{"compound": "RbIO2F2 (rubidium difluoroiodate)", "space_group": "Pca21, orthorhombic", "method": "r²SCAN", "rms displacement along one axis at 298 K (Rb) [Å]": 0.166, "rms displacement along one axis at 298 K (I) [Å]": 0.136, "rms displacement along one axis at 298 K (O) [Å]": 0.189, "rms displacement along one axis at 298 K (F) [Å]": 0.202}
{"compound": "SrCaAgBi", "space_group": "F-43m", "method": "r2SCAN+rVV10", "rms displacement along one axis at 298 K (Sr) [Å]": 0.120, "rms displacement along one axis at 298 K (Ca) [Å]": 0.124, "rms displacement along one axis at 298 K (Ag) [Å]": 0.172, "rms displacement along one axis at 298 K (Bi) [Å]": 0.115}
{"compound": "MnInCr4S8", "space_group": "F-43m, cubic", "method": "r²SCAN", "rms displacement along one axis at 298 K (Mn) [Å]": 0.091, "rms displacement along one axis at 298 K (In) [Å]": 0.089, "rms displacement along one axis at 298 K (Cr) [Å]": 0.081, "rms displacement along one axis at 298 K (S) [Å]": 0.086}
{"compound": "MnGeSe4", "space_group": "P2/m", "method": "r2SCAN+rVV10", "rms displacement along one axis at 298 K (Mn) [Å]": 0.097, "rms displacement along one axis at 298 K (Ge) [Å]": 0.108, "rms displacement along one axis at 298 K (Se) [Å]": 0.103}
{"compound": "Ca2Pb (dicalcium plumbide)", "space_group": "Pnma, orthorhombic", "method": "r²SCAN", "rms displacement along one axis at 298 K (Ca) [Å]": 0.130, "rms displacement along one axis at 298 K (Pb) [Å]": 0.119}
{"compound": "DyPtAs", "space_group": "P63/mmc, hexagonal", "method": "r²SCAN", "rms displacement along one axis at 298 K (Dy) [Å]": 0.088, "rms displacement along one axis at 298 K (Pt) [Å]": 0.093, "rms displacement along one axis at 298 K (As) [Å]": 0.082}
{"compound": "Ba3Al2F12", "space_group": "Pnnm", "method": "r²SCAN", "rms displacement along one axis at 298 K (Ba) [Å]": 0.094, "rms displacement along one axis at 298 K (Al) [Å]": 0.080, "rms displacement along one axis at 298 K (F) [Å]": 0.117}
{"compound": "Cu2NiSiS4", "space_group": "Fmm2, orthorhombic", "method": "r²SCAN", "rms displacement along one axis at 298 K (Cu) [Å]": 0.113, "rms displacement along one axis at 298 K (Ni) [Å]": 0.098, "rms displacement along one axis at 298 K (Si) [Å]": 0.083, "rms displacement along one axis at 298 K (S) [Å]": 0.088}
{"compound": "NiGeTeO6", "space_group": "P-31c, trigonal", "method": "r2SCAN+U", "rms displacement along one axis at 298 K (Ni) [Å]": 0.069, "rms displacement along one axis at 298 K (Ge) [Å]": 0.058, "rms displacement along one axis at 298 K (Te) [Å]": 0.053, "rms displacement along one axis at 298 K (O) [Å]": 0.069}
{"compound": "Al2Si4O10(O2)", "space_group": "P-1", "method": "r2SCAN+rVV10", "rms displacement along one axis at 298 K (Al) [Å]": 0.071, "rms displacement along one axis at 298 K (Si) [Å]": 0.069, "rms displacement along one axis at 298 K (O) [Å]": 0.087}
{"compound": "Ba6ZrS8", "space_group": "Fm-3m, cubic", "method": "r2SCAN+rVV10", "rms displacement along one axis at 298 K (Ba) [Å]": 0.105, "rms displacement along one axis at 298 K (Zr) [Å]": 0.089, "rms displacement along one axis at 298 K (S) [Å]": 0.101}
{"compound": "BaNi(SeO3)2", "space_group": "C2/c", "method": "r2SCAN+U", "rms displacement along one axis at 298 K (Ba) [Å]": 0.111, "rms displacement along one axis at 298 K (Ni) [Å]": 0.130, "rms displacement along one axis at 298 K (Se) [Å]": 0.100, "rms displacement along one axis at 298 K (O) [Å]": 0.131}
{"compound": "YInTeO6", "space_group": "P-31c", "method": "r²SCAN", "rms displacement along one axis at 298 K (Y) [Å]": 0.068, "rms displacement along one axis at 298 K (In) [Å]": 0.071, "rms displacement along one axis at 298 K (Te) [Å]": 0.056, "rms displacement along one axis at 298 K (O) [Å]": 0.080}
{"compound": "Ag4TiTe4", "space_group": "I-42m", "method": "r2SCAN+rVV10", "rms displacement along one axis at 298 K (Ag) [Å]": 0.177, "rms displacement along one axis at 298 K (Ti) [Å]": 0.108, "rms displacement along one axis at 298 K (Te) [Å]": 0.150}
{"compound": "KInBr3", "space_group": "P-3, trigonal", "method": "r2SCAN+rVV10", "rms displacement along one axis at 298 K (K) [Å]": 0.206, "rms displacement along one axis at 298 K (In) [Å]": 0.156, "rms displacement along one axis at 298 K (Br) [Å]": 0.177}
{"compound": "mattagamite (cobalt ditelluride)", "method": "r²SCAN", "rms displacement along one axis at 298 K (Co) [Å]": 0.078, "rms displacement along one axis at 298 K (Te) [Å]": 0.078}
{"compound": "CrSn(PO4)2", "space_group": "P21/m, monoclinic", "method": "r2SCAN+U", "rms displacement along one axis at 298 K (Cr) [Å]": 0.088, "rms displacement along one axis at 298 K (Sn) [Å]": 0.074, "rms displacement along one axis at 298 K (P) [Å]": 0.075, "rms displacement along one axis at 298 K (O) [Å]": 0.096}
{"compound": "K4MgBr6", "space_group": "R-3c", "method": "r2SCAN+rVV10", "rms displacement along one axis at 298 K (K) [Å]": 0.169, "rms displacement along one axis at 298 K (Mg) [Å]": 0.130, "rms displacement along one axis at 298 K (Br) [Å]": 0.148}
{"compound": "rock-salt cadmium(II) sulfide", "method": "r²SCAN", "rms displacement along one axis at 298 K (Cd) [Å]": 0.104, "rms displacement along one axis at 298 K (S) [Å]": 0.107}
{"compound": "InGaSb2", "space_group": "I-42d", "method": "r2SCAN+rVV10", "rms displacement along one axis at 298 K (In) [Å]": 0.119, "rms displacement along one axis at 298 K (Ga) [Å]": 0.113, "rms displacement along one axis at 298 K (Sb) [Å]": 0.107}
{"compound": "CaNb2O4", "space_group": "Pbcm, orthorhombic", "method": "r²SCAN", "rms displacement along one axis at 298 K (Ca) [Å]": 0.073, "rms displacement along one axis at 298 K (Nb) [Å]": 0.047, "rms displacement along one axis at 298 K (O) [Å]": 0.065}
{"compound": "ZrO2 (zirconium oxide)", "space_group": "Pnma, orthorhombic", "method": "r²SCAN", "rms displacement along one axis at 298 K (Zr) [Å]": 0.056, "rms displacement along one axis at 298 K (O) [Å]": 0.069}
{"compound": "A15 V3Au", "method": "r²SCAN", "rms displacement along one axis at 298 K (V) [Å]": 0.075, "rms displacement along one axis at 298 K (Au) [Å]": 0.068}
{"compound": "MgGaF5", "space_group": "P212121, orthorhombic", "method": "r²SCAN", "rms displacement along one axis at 298 K (Mg) [Å]": 0.086, "rms displacement along one axis at 298 K (Ga) [Å]": 0.078, "rms displacement along one axis at 298 K (F) [Å]": 0.099}